We ran r²SCAN+rVV10 on the reaction Si-C + HCl → Si-Cl + H-C of one molecule with one Si-C bond in amorphous organosilica (SiCOH) with a quarter of its siloxane linkages replaced by Si-CH₂-Si (represented by Si₃₂C₁₆O₄₈H₃₂) (at one 1.9 Å bond picked for a low product, with the attacked Si bonded to 1 O and 3 C, and the leaving C to 2 H and 2 Si at angles of 108°, 109° and 117° to the bond, in the product) (remark: the glass is a bond-switching model) and found that its Si–C distance for the scissile bond (attacked to departing atom) is 3.71 Å, its separation between the Si under attack and the incoming molecule's Cl is 2.05 Å, its separation of the migrating hydrogen from the molecule-derived chlorine is 2.97 Å and its separation between the departing carbon and the hydrogen being transferred is 1.09 Å.
We ran r²SCAN+rVV10 on the reaction Si-C + H2 → Si-H + H-C of one molecule with one Si-C bond in hydrogenated amorphous silicon carbonitride (SiCN:H) with 39% H (modelled as Si36N22C28H54) (at one 1.89 Å bond picked as typical, with the attacked Si bonded to 1 N and 3 C, and the leaving C to 4 Si at angles of 89°, 104° and 132° to the bond, with the molecule beside it, before it reacts) (remark: the glass is a bond-switching model) and found that its Si–C distance for the scissile bond (attacked to departing atom) is 1.91 Å, its distance between the attacked Si and the attacking H of the molecule is 5.34 Å, its interatomic distance between the reacting molecule's attacking H and the migrating H is 0.75 Å and its separation between the departing carbon and the hydrogen being transferred is 6.06 Å.
We ran r²SCAN+rVV10 on the reaction Si-CH3 + NH3 → Si-NH2 + CH4 of one molecule with one Si-CH3 bond in organosilica glass (SiCOH) with Si:CH3 = 3:1 (model composition Si₃₀C₁₀O₅₅H₃₀) (at one 1.83 Å bond picked for a low product, with the attacked Si bonded to 3 O and 1 C, and the leaving C to 3 H and 1 Si at angles of 109°, 112° and 113° to the bond, with the molecule beside it, before it reacts) (remark: the glass is a bond-switching model) and found that its Si–C distance for the scissile bond (attacked to departing atom) is 1.88 Å, its separation between the Si under attack and the incoming molecule's N is 2.06 Å, its separation of the migrating hydrogen from the molecule-derived nitrogen is 1.02 Å and its separation between the departing carbon and the hydrogen being transferred is 2.83 Å.
When the reaction Si-C + NH3 → Si-NH2 + H-C of one molecule with one Si-C bond in hydrogen-free a-SiOC containing 9 at.% carbon (Si₄₂C₁₀O₆₄ cell) (at one 2.05 Å bond picked for a low transition state, with the attacked Si bonded to 2 O and 2 C, and the leaving C to 4 Si at angles of 100°, 101° and 113° to the bond, with the molecule beside it, before it reacts) is calculated with r²SCAN+rVV10 (remark: the glass is a bond-switching model), the Si–C distance for the scissile bond (attacked to departing atom) is 2.18 Å, the separation between the Si under attack and the incoming molecule's N is 2.05 Å, the separation of the migrating hydrogen from the molecule-derived nitrogen is 1.02 Å and the separation between the departing carbon and the hydrogen being transferred is 3.44 Å.
When the reaction Si-CH3 + NH3 → Si-NH2 + CH4 of one molecule with one Si-CH3 bond in OSG (SiCOH) with one methyl group per Si atom (modeled as Si₂₂C₂₂O₃₃H₆₆) (at one 1.84 Å bond picked as typical, with the attacked Si bonded to 3 O and 1 C, and the leaving C to 3 H and 1 Si at angles of 109°, 111° and 113° to the bond, with the molecule beside it, before it reacts) is calculated with r²SCAN+rVV10 (remark: the glass is a bond-switching model; other bonds change too), the Si–C distance for the scissile bond (attacked to departing atom) is 1.85 Å, the separation between the Si under attack and the incoming molecule's N is 3.78 Å, the separation of the migrating hydrogen from the molecule-derived nitrogen is 1.02 Å and the separation between the departing carbon and the hydrogen being transferred is 4.02 Å.
When the reaction Si-CH3 + H2O → Si-OH + CH4 of one molecule with one Si-CH3 bond in organosilicate glass (SiCOH) in porous form (methyl:Si = 2:3, cell formula Si₂₇C₁₈O₄₅H₅₄) (at one 1.84 Å bond picked for a low product, with the attacked Si bonded to 3 O and 1 C, and the leaving C to 3 H and 1 Si at angles of 110°, 111° and 111° to the bond, with the molecule beside it, before it reacts) is calculated with r²SCAN+rVV10 (remark: the glass is a bond-switching model), the Si–C distance for the scissile bond (attacked to departing atom) is 1.84 Å, the separation between the Si under attack and the incoming molecule's O is 3.30 Å, the separation of the migrating hydrogen from the molecule-derived oxygen is 0.97 Å and the separation between the departing carbon and the hydrogen being transferred is 3.40 Å.
We ran r²SCAN+rVV10 on the reaction Si-C + H2O → Si-OH + H-C of one molecule with one Si-C bond in hydrogenated amorphous silicon carbide (SiC:H) with 42% H (modelled as Si40C44H60) (at one 1.86 Å bond picked as typical, with the attacked Si bonded to 1 H and 3 C, and the leaving C to 4 Si at angles of 95°, 104° and 109° to the bond, in the product) (remark: the glass is a bond-switching model) and found that its Si–C distance for the scissile bond (attacked to departing atom) is 3.02 Å, its separation between the Si under attack and the incoming molecule's O is 1.66 Å, its separation of the migrating hydrogen from the molecule-derived oxygen is 2.27 Å and its separation between the departing carbon and the hydrogen being transferred is 1.09 Å.
When the reaction Si-C + H2O → Si-OH + H-C of one molecule with one Si-C bond in amorphous SiOCN with 11 at.% H (Si₄₀O₄₀N₁₈C₁₀H₁₄ model) (at one 1.88 Å bond picked as typical, with the attacked Si bonded to 2 O, 1 N and 1 C, and the leaving C to 2 H and 2 Si at angles of 106°, 106° and 129° to the bond, in the product) is calculated with r²SCAN+rVV10 (remark: the glass is a bond-switching model), the Si–C distance for the scissile bond (attacked to departing atom) is 2.80 Å, the separation between the Si under attack and the incoming molecule's O is 1.64 Å, the separation of the migrating hydrogen from the molecule-derived oxygen is 2.01 Å and the separation between the departing carbon and the hydrogen being transferred is 1.08 Å.
When the reaction Si-C + NH3 → Si-NH2 + H-C of one molecule with one Si-C bond in hydrogenated amorphous silicon carbonitride (SiCN:H) with 21% H (modelled as Si46N32C26H28) (at one 1.88 Å bond picked as typical, with the attacked Si bonded to 2 N and 2 C, and the leaving C to 1 H and 3 Si at angles of 109°, 114° and 116° to the bond, with the molecule beside it, before it reacts) is calculated with r²SCAN+rVV10 (remark: the glass is a bond-switching model), the Si–C distance for the scissile bond (attacked to departing atom) is 1.88 Å, the separation between the Si under attack and the incoming molecule's N is 4.29 Å, the separation of the migrating hydrogen from the molecule-derived nitrogen is 1.02 Å and the separation between the departing carbon and the hydrogen being transferred is 5.11 Å.
We ran r²SCAN+rVV10 on the reaction Si-C + NH3 → Si-NH2 + H-C of one molecule with one Si-C bond in amorphous SiBCN with 8 at.% H (Si₂₈B₂₄N₅₄C₈H₁₀ model) (at one 1.93 Å bond picked for a low transition state, with the attacked Si bonded to 3 N and 1 C, and the leaving C to 2 B and 2 Si at angles of 95°, 112° and 129° to the bond, in the product) (remark: the glass is a bond-switching model) and found that its Si–C distance for the scissile bond (attacked to departing atom) is 3.06 Å, its separation between the Si under attack and the incoming molecule's N is 1.72 Å, its separation of the migrating hydrogen from the molecule-derived nitrogen is 2.15 Å and its separation between the departing carbon and the hydrogen being transferred is 1.09 Å.